Calculated properties

transition-state theory on RPBE with r²SCAN+rVV10's prefactor predicts that a single gold adatom on copper (100) subjected to 3% in-plane biaxial compression (remark: not checked against measurements; the prefactor is assumed, and may be tenfold off) has an adatom-surface atom exchange rate per path at 25 °C of 0.00018 s⁻¹, an adatom-surface atom exchange rate per path at 100 °C of 0.30 s⁻¹, an adatom-surface atom exchange rate per path at 250 °C of 1400 s⁻¹ and an adatom-surface atom exchange rate per path at 400 °C of 150000 s⁻¹. transition-state theory on PBEsol predicts that a single W adatom on two layers of pseudomorphic Ti on Ta(110) (remark: not checked against measurements; a lower route may have been missed; the added element's arrangement is assumed; the prefactor is assumed, and may be tenfold off) has an adatom-surface atom exchange rate per path at 25 °C of 9.1 s⁻¹, an adatom-surface atom exchange rate per path at 100 °C of 2000 s⁻¹, an adatom-surface atom exchange rate per path at 250 °C of 930000 s⁻¹ and an adatom-surface atom exchange rate per path at 400 °C of 2.8e+07 s⁻¹. transition-state theory on r²SCAN+rVV10 with PBEsol's prefactor gives a single Fe adatom on Pd(100) (remark: this method missed its lab check on barriers; the slab's magnetism may be an artefact; the prefactor is assumed, and may be tenfold off) an adatom-surface atom exchange rate per path at 25 °C of 7.0 s⁻¹, an adatom-surface atom exchange rate per path at 100 °C of 1600 s⁻¹, an adatom-surface atom exchange rate per path at 250 °C of 790000 s⁻¹ and an adatom-surface atom exchange rate per path at 400 °C of 2.5e+07 s⁻¹. transition-state theory on RPBE with PBEsol's prefactor gives one adsorbed Sn atom on an Rh(110) substrate (remark: the same calculation in r2SCAN+rVV10 missed its lab check on barriers; the prefactor is assumed, and may be tenfold off) an adatom-surface atom exchange rate per path at 25 °C of 0.026 s⁻¹, an adatom-surface atom exchange rate per path at 100 °C of 15 s⁻¹, an adatom-surface atom exchange rate per path at 250 °C of 22000 s⁻¹ and an adatom-surface atom exchange rate per path at 400 °C of 1.3e+06 s⁻¹. transition-state theory on RPBE with r²SCAN+rVV10's prefactor predicts that a W self-adatom on W(110) with 25 at.% Ir in the outermost layer (remark: not checked against measurements; the added element's arrangement is assumed; the prefactor is assumed, and may be tenfold off) has an adatom-surface atom exchange rate per path at 25 °C of 1e-15 s⁻¹, an adatom-surface atom exchange rate per path at 100 °C of 3.3e-10 s⁻¹, an adatom-surface atom exchange rate per path at 250 °C of 0.00063 s⁻¹ and an adatom-surface atom exchange rate per path at 400 °C of 1.9 s⁻¹. transition-state theory on PBEsol with r²SCAN+rVV10's prefactor gives a single Co adatom on the Al(111) surface whose outermost layer is one-quarter In (remark: not checked against measurements; the adatom is metastable, as it's lower once it enters or rearranges the surface; functionals disagree on its spin; the added element's arrangement is assumed; the prefactor is assumed, and may be tenfold off) an adatom-surface atom exchange rate per path at 25 °C of 3.3e+06 s⁻¹, an adatom-surface atom exchange rate per path at 100 °C of 5.4e+07 s⁻¹, an adatom-surface atom exchange rate per path at 250 °C of 1.3e+09 s⁻¹ and an adatom-surface atom exchange rate per path at 400 °C of 7.6e+09 s⁻¹. transition-state theory on RPBE with r²SCAN+rVV10's prefactor gives one adsorbed Cu atom on an Ag(110) substrate (remark: the same calculation in r2SCAN+rVV10 missed its lab check on barriers; the prefactor is assumed, and may be tenfold off) an adatom-surface atom exchange rate per path at 25 °C of 2.6e+08 s⁻¹, an adatom-surface atom exchange rate per path at 100 °C of 1.6e+09 s⁻¹, an adatom-surface atom exchange rate per path at 250 °C of 1.3e+10 s⁻¹ and an adatom-surface atom exchange rate per path at 400 °C of 4e+10 s⁻¹.